Calculated properties

We ran HSE06 on the N(S) defect in Fe₃Sr₂O₃S₂ (Pbam) (1 in 8) and found that its ΔE_sub is 4.1 eV.